Calculated properties

compound, functional, remark, result
cubic PbSe(111) on orthorhombic Rb2Se3(110), r2SCAN+rVV10 with HSE06 band edges, -, VBO (film − the substrate) 0.76 eV
Mg2Au/6H-SiC(0001), r2SCAN with HSE06 band edges, this method failed its lab check, Schottky barrier height for electrons 0.98 eV; Schottky barrier height for holes 1.93 eV
"Zn0.0625Mg0.9375S0.4375Se0.5625–In0.8125Al0.1875As0.125P0.875 heterointerface, pseudomorphic on ZnS0.375Te0.625(110)", HSE06 + SOC, this method failed a lab check: barrier for electrons, CBO (second layer − the first layer) -0.422 eV
HfO2(001) (Pbca) with a cubic V3Sb(100) overlayer, r2SCAN+rVV10, this method failed a lab check: work of separation, separation work 2.63 J m⁻²